[HSE06] monoclinic hafnium(IV) oxide, Ni hopping between interstitial positions, path: the lowest for long-range travel within one plane, charge 0 (remark: not checked against measurements): ΔP_min, lowest principal value of the transition-state elastic dipole tensor less the orientational average of the ground-state one (P > 0 for expansion) = 0.6 eV, intermediate principal component of the activation elastic dipole, saddle point minus orientation-averaged ground state (positive if it expands the crystal) = 14.4 eV, maximum eigenvalue of the elastic dipole difference P_saddle − ⟨P_gs⟩, with ⟨ ⟩ the average over orientations (positive = expansive) = 16.1 eV
[r2SCAN] 4H-carborundum in P6_3mc, Sb hopping between interstitial positions, path: the lowest for long-range travel within one plane, charge +3 (remark: a rival form or path lies close; not checked against measurements): ΔP_min, lowest principal value of the transition-state elastic dipole tensor less the orientational average of the ground-state one (P > 0 for expansion) = -2.9 eV, intermediate principal component of the activation elastic dipole, saddle point minus orientation-averaged ground state (positive if it expands the crystal) = -2.5 eV, maximum eigenvalue of the elastic dipole difference P_saddle − ⟨P_gs⟩, with ⟨ ⟩ the average over orientations (positive = expansive) = 14.2 eV
[r2SCAN] wurtzite aluminium nitride, diffusion of Al-site Hf via Al vacancies, path: the lowest for long-range travel, charge -2 (remark: a rival form or path lies close; not checked against measurements): ΔP_min, lowest principal value of the transition-state elastic dipole tensor less the orientational average of the ground-state one (P > 0 for expansion) = -7.8 eV, intermediate principal component of the activation elastic dipole, saddle point minus orientation-averaged ground state (positive if it expands the crystal) = 1.3 eV, maximum eigenvalue of the elastic dipole difference P_saddle − ⟨P_gs⟩, with ⟨ ⟩ the average over orientations (positive = expansive) = 17.9 eV
[PBEsol] c-diindium trioxide, Cu hopping between interstitial positions, path: the lowest for long-range travel, charge +1 (remark: not checked against measurements): ΔP_min, lowest principal value of the transition-state elastic dipole tensor less the orientational average of the ground-state one (P > 0 for expansion) = -2.9 eV, intermediate principal component of the activation elastic dipole, saddle point minus orientation-averaged ground state (positive if it expands the crystal) = 0.1 eV, maximum eigenvalue of the elastic dipole difference P_saddle − ⟨P_gs⟩, with ⟨ ⟩ the average over orientations (positive = expansive) = 0.9 eV